Calculated properties

- Mg3SiTe (space group R-3m), point defect H_i: r²SCAN+rVV10, against HSE06's band edges defect's donor level, below the conduction-band bottom 0.36 eV, defect's acceptor level, above the valence-band top 0.73 eV, defect's deepest level, from the nearer band edge 0.36 eV, formation energy of interstitial H⁺ at the valence-band top 0.92 eV
- NaAgPdCl4 (space group Pcca): G0W0 with spin-orbit coupling theoretical band gap 2.88 eV
- AgBTe2 (space group I-42d): r²SCAN volume 24.3 Å³ per atom
- MgZn2Te2Se (space group P3m1): r²SCAN density 4.85 g/cm³, energy above competing phases 19 meV/atom, cohesive energy 2.80 eV/atom
- TlSr5Zn12O18 (space group Pm): HSEsol theoretical band gap with spin-orbit coupling 2.28 eV, density 6.56 g/cm³, energy above competing phases 68 meV/atom
- La4Cu2O (space group I4/mmm): r²SCAN+rVV10 bulk modulus 66 GPa
- Cu3VO4 (space group Pnnm): r²SCAN+U shear modulus 38 GPa, Young's modulus 103 GPa
- BaV4C4 (space group Cmcm): r²SCAN density 4.85 g/cm³, energy above competing phases 125 meV/atom, cohesive energy 6.12 eV/atom, states at Fermi level 0.57 per eV per atom
- Pb3Y4O12 (space group P-1): r²SCAN mean surface energy of the equilibrium shape 0.95 J/m², share of the equilibrium shape on its main form of face 27 %, flatness of the equilibrium shape 1.04, elongation of the equilibrium shape 1.11, sphericity of the equilibrium shape 0.88, formation energy of a 5 nm particle -2.429 eV per atom
- garnet-type Na3Sc2V3O12: r²SCAN+U volume 12.4 Å³ per atom
- SnS2 (space group Pnma), (201) surface: r²SCAN+rVV10 (remark: may be polar) surface energy 0.33 J/m²
- SrCaNi (space group P21/m): r²SCAN+rVV10 density 3.23 g/cm³, energy above competing phases 44 meV/atom, cohesive energy 3.04 eV/atom, states at Fermi level 0.70 per eV per atom
- Sc(SH)S (space group I41md): HSEsol volume 19.1 Å³ per atom
- TlCu3S2 (space group C2/m): r²SCAN+rVV10 density 7.25 g/cm³, energy above competing phases 8 meV/atom, cohesive energy 3.77 eV/atom
- Y2CoRu (1 1 0) (space group Fm-3m): r²SCAN work function 3.46 eV
- Sr2TiSiO6 (space group Fm-3m): r²SCAN volume 10.8 Å³ per atom
- Ba7LaCoFe3S16 (space group Pm): r²SCAN+rVV10 volume 25.1 Å³ per atom
- BiRhSe (space group P213): r²SCAN+rVV10 density 10.32 g/cm³, energy above competing phases -110 meV/atom, cohesive energy 4.19 eV/atom; vs experiment: density 10.47 g/cm³ (pyrite type, 298 K, ordered, X-ray density)
- Zn3OsW4O16 (space group P2/c): r²SCAN+U magnetic moment 0.00 μB per atom
- Zr5Ge3O16 (1 0 1) (space group I-4): r²SCAN (remark: perhaps lowered by a distortion) surface energy 1.47 J/m²
- MnIn23As8Se23Br (1 1 -2) (space group Cm): r²SCAN+rVV10 surface energy 0.68 J/m²
- L21 ScCo2Ge: r²SCAN largest atomic moment 1.15 μB, magnetisation 0.00 T, size of the spin polarisation at Fermi level 0.00 %, lead of parallel spins over the best other order -31 meV per magnetic atom
- Ti2Nb4N3Cl6 (0 0 1) (space group C2/m): r²SCAN+D4 surface energy 0.11 J/m²
- Hf2(BO4)(PO4) (space group I-4): r²SCAN density 8.04 g/cm³, energy above competing phases 176 meV/atom, cohesive energy 6.76 eV/atom